When Ba incorporated on the Si site (Ba_Si) in amorphous N40O20Si40 is calculated with DFT-HSE06 (remark: this method missed its lab check in oxides; a learned potential made the glass; only 3 of 6 sites gave a value), the standard deviation over sites of the vertical level above valence band (charge -1 to -2) is 0.42 eV. We ran DFT-HSE06 on W incorporated on the Ge site (W_Ge) in amorphous Ge33.33O66.67 (remark: this method missed its lab check; a learned potential made the glass; often inside a band) and found that its standard deviation over sites of the vertical level above valence band (charge +1 to 0) is 0.15 eV. When Ru incorporated on the Si site (Ru_Si) in amorphous Si0.4286N0.5714 is calculated with DFT-HSE06 (remark: this method missed its lab check in oxides; a learned potential made the glass; only 2 of 6 sites gave a value), the standard deviation over sites of the vertical level above valence band (charge +1 to +2) is 0.04 eV. When Cr incorporated on the W site (Cr_W) in amorphous O75W25 is calculated with DFT-HSE06 (remark: this method missed its lab check; a learned potential made the glass; only 3 of 6 sites gave a value), the standard deviation over sites of the vertical level above valence band (charge -2 to -3) is 0.67 eV. We ran DFT-HSE06 on Pd incorporated on the Ti site (Pd_Ti) in amorphous O66.67Ti33.33 (remark: this method missed its lab check; a learned potential made the glass) and found that its standard deviation over sites of the vertical level above valence band (charge -1 to 0) is 0.32 eV, its standard deviation over sites of the vertical level above valence band (charge -1 to -2) is 0.28 eV, its standard deviation over sites of the vertical level above valence band (charge -2 to -1) is 0.42 eV and its standard deviation over sites of the vertical level above valence band (charge -3 to -2) is 0.32 eV. When N vacancy in amorphous Hf2Si2O5N2 is calculated with DFT-HSE06 (remark: this method missed its lab check in oxides; a learned potential made the glass), the standard deviation over sites of the vertical level above valence band (charge +3 to +2) is 0.15 eV, the standard deviation over sites of the vertical level above valence band (charge +2 to +3) is 0.48 eV, the standard deviation over sites of the vertical level above valence band (charge +2 to +1) is 0.28 eV and the standard deviation over sites of the vertical level above valence band (charge +1 to +2) is 0.75 eV.